Simulation summary

Rb2GeClBr3 in Immm was studied in BEEF-vdW, where its volume equals 37.5 Å³ per atom.

orthorhombic TaMo₅ intermetallic in #65 was studied in r2SCAN+SOC, where its volume equals 16.0 Å³ per atom.